DFT results

[DFT (r2SCAN)] Zn₆S₂SeTe₃ (P3m1): directionally averaged hole effective mass (harmonic mean) = 0.304 mₑ
[DFT-PBEsol] ordered Rb₀.₅K₀.₅Sr₀.₇₅Ca₀.₂₅P (Fmm2): directionally averaged hole effective mass (harmonic mean) = 0.860 mₑ, isotropic shear modulus μ (Hill approximation) = 9.09 GPa, Young's modulus E in the Hill approximation = 23.85 GPa, ν_VRH = 0.312, longitudinal wave speed cL in a polycrystal = 3.506 km s⁻¹
[MS1] CaSn₂O₅ (C2/c): directionally averaged hole effective mass (harmonic mean) = 2.046 mₑ
[DFT (r2SCAN)] KNbTe₂ (P6̄m2): directionally averaged hole effective mass (harmonic mean) = 0.802 mₑ
[SCAN+rVV10] LiHfNO (Pmmn) (remark: doubtful): directionally averaged hole effective mass (harmonic mean) = 0.417 mₑ
[DFT (r2SCAN)] NaBaLaCl6 (P3) (remark: doubtful): directionally averaged hole effective mass (harmonic mean) = 1.121 mₑ
[DFT (r2SCAN)] Ra₂LaBiO₆ (R3̄) (remark: doubtful): directionally averaged hole effective mass (harmonic mean) = 1.270 mₑ
[r²SCAN+rVV10] PtZnGe₄N₄ (P4₂/mcm) (remark: doubtful: it relaxed to a cell whose proportions differ from the given one's by over 8%): directionally averaged hole effective mass (harmonic mean) = 1.594 mₑ
[DFT (r2SCAN)] InAl₂NP₂ (I4̄m2): directionally averaged hole effective mass (harmonic mean) = 0.272 mₑ
[r²SCAN+D3(BJ)] TaNb₂Te₆H₃ (Cm) (remark: doubtful): directionally averaged hole effective mass (harmonic mean) = 0.451 mₑ
[DFT (r2SCAN)] Al₂NP (P3m1) (remark: doubtful: the gap is so narrow that the bands may be inverted): directionally averaged hole effective mass (harmonic mean) = 0.420 mₑ
[DFT (LDA)] K₂BeO₂ (I4/mmm): directionally averaged hole effective mass (harmonic mean) = 2.131 mₑ
[r²SCAN+D3(BJ)-ATM] CaZnHf2O6 (Imm2): directionally averaged hole effective mass (harmonic mean) = 1.144 mₑ
[MGGAC] Cs₂PbBrI₃ (Immm): directionally averaged hole effective mass (harmonic mean) = 0.317 mₑ
[DFT (r2SCAN)] Ba₄Sn₃O₁₀ (I4/mmm) (remark: doubtful): directionally averaged hole effective mass (harmonic mean) = 1.434 mₑ
[DFT-PBEsol] Na2CuAg3Cl6 (C2) (remark: doubtful): directionally averaged hole effective mass (harmonic mean) = 2.306 mₑ
[DFT-PBEsol] SiPtO₄ (P2/m): directionally averaged hole effective mass (harmonic mean) = 1.098 mₑ, isotropic shear modulus μ (Hill approximation) = 122.2 GPa, Young's modulus E in the Hill approximation = 318.8 GPa, ν_VRH = 0.304, longitudinal wave speed cL in a polycrystal = 7.144 km s⁻¹
[DFT (LDA)] ordered Sn₀.₅Si₀.₅HfO₄ (Cmmm): directionally averaged hole effective mass (harmonic mean) = 1.814 mₑ
[DFT (r2SCAN)] LaYMo₂N₆ (Pm) (remark: doubtful): directionally averaged hole effective mass (harmonic mean) = 1.000 mₑ
[DFT-PBEsol] ordered BeZn₂STe₁.₅Se₀.₅ (C2): directionally averaged hole effective mass (harmonic mean) = 0.278 mₑ, isotropic shear modulus μ (Hill approximation) = 31.25 GPa, Young's modulus E in the Hill approximation = 80.58 GPa, highest Gamma-point phonon wavenumber of the calculated cell = 493.3 cm⁻¹, excess enthalpy over a mechanical mixture of Imm2 BeZn₂SSe₂ and Imm2 BeZn₂STe₂ = 6.890 meV per atom, ν_VRH = 0.289
[MVS] ordered Sn₀.₂₅Ge₀.₇₅S₀.₇₅Te₀.₂₅ (Pm): directionally averaged hole effective mass (harmonic mean) = 0.700 mₑ
[DFT (r2SCAN)] MgCdHgSe₃ (Cm): directionally averaged hole effective mass (harmonic mean) = 0.279 mₑ, isotropic shear modulus μ (Hill approximation) = 15.49 GPa, Young's modulus E in the Hill approximation = 42.16 GPa, ν_VRH = 0.361, longitudinal wave speed cL in a polycrystal = 3.552 km s⁻¹
[DFT (r2SCAN)] CaBi₂S₄ (C2/m): directionally averaged hole effective mass (harmonic mean) = 0.818 mₑ, highest Gamma-point phonon wavenumber of the calculated cell = 272.7 cm⁻¹
[DFT (r2SCAN)] Mg₆NPAs₂ (Fm3̄m): directionally averaged hole effective mass (harmonic mean) = 0.221 mₑ